First-principles data

wurtzite GaN (P63mc), Fe on Ga's site next to S on N's site, charge 0, spin 2, about Cs symmetry, nucleus: Ga with 4 N at 1.90 to 1.97 Å, 3.27 Å from the atom with the most spin, mean of 2 alike by HSE06 (remark: the isotropic part lacks core polarization) → isotropic hyperfine parameter a(⁶⁹Ga) 8.84 MHz, axial hyperfine coupling constant b of ⁶⁹Ga (with A∥ = a + 2b) 0.71 MHz
alpha-alumina (R3̄c, No. 167), Ga on the Al site adjacent to C on the Al site, charge 0, spin 1/2, about C1 symmetry, nucleus: Ga with 6 O at 1.79 to 2.23 Å, part of the defect, 3.18 Å from the atom with the most spin by r2SCAN on HSE06 geometries (remark: this charge is never the stable one; the isotropic part lacks core polarization; in a test radical the isotropic part was over 25% off the all-electron value) → isotropic hyperfine parameter a(⁶⁹Ga) 80.2 MHz, axial hyperfine coupling constant b of ⁶⁹Ga (with A∥ = a + 2b) 3.43 MHz
HfZrO4 (Pc), Ga on Hf's site next to La on Zr's site, polar orthorhombic phase, Hf and Zr in alternate (001) planes, charge -1, spin 1/2, about C1 symmetry, nucleus: Ga with 5 O at 1.89 to 2.10 Å, part of the defect, 2.69 Å from the atom with the most spin by PBEsol on HSE06 geometries (remark: this charge is never the stable one; the isotropic part lacks core polarization) → isotropic hyperfine parameter a(⁶⁹Ga) -24.4 MHz, axial hyperfine coupling constant b of ⁶⁹Ga (with A∥ = a + 2b) 0.68 MHz
MgO (Fm-3m), Ga on Mg's site next to N on O's site, charge +1, spin 1/2, about C2v symmetry, nucleus: Ga with 1 N at 1.99 Å and 5 O at 2.02 to 2.06 Å, part of the defect, 1.99 Å from the atom with the most spin by r2SCAN on HSE06 geometries (remark: the isotropic part lacks core polarization; in a test radical the isotropic part was over 25% off the all-electron value) → isotropic hyperfine parameter a(⁶⁹Ga) -107 MHz, axial hyperfine coupling constant b of ⁶⁹Ga (with A∥ = a + 2b) 1.06 MHz
monoclinic gallium oxide, oxygen divacancy, charge +1, spin 1/2, on the O site with 3 Ga at a mean 1.91 Å and the O site with 3 Ga at a mean 1.87 Å, about C1 symmetry, nucleus: Ga with 2 O at 1.90 to 1.92 Å and 1 Ga at 2.56 Å, with the most spin by HSE06 (remark: this charge is never the stable one; the isotropic part lacks core polarization) → isotropic hyperfine parameter a(⁶⁹Ga) 313 MHz, axial hyperfine coupling constant b of ⁶⁹Ga (with A∥ = a + 2b) 67.1 MHz
zinc-blende gallium phosphide (F4̄3m, No. 216), H interstitial defect adjacent to Zn on the Ga site, charge -1, spin 1/2, about Cs symmetry, nucleus: Ga with 4 P at 2.36 Å, 3.89 Å from the atom with the most spin by HSE06 (remark: this charge is never the stable one; the isotropic part lacks core polarization) → isotropic hyperfine parameter a(⁶⁹Ga) 93.1 MHz, axial hyperfine coupling constant b of ⁶⁹Ga (with A∥ = a + 2b) 4.34 MHz
wurtzite aluminum nitride (P6₃mc, No. 186), Ga on the Al site adjacent to Ca on the Al site, charge +1, spin 1, about C1 symmetry, nucleus: Ga with 4 N at 1.92 to 1.95 Å, part of the defect, 1.95 Å from the atom with the most spin by HSE06 (remark: the isotropic part lacks core polarization) → isotropic hyperfine parameter a(⁶⁹Ga) -44.1 MHz, axial hyperfine coupling constant b of ⁶⁹Ga (with A∥ = a + 2b) 0.91 MHz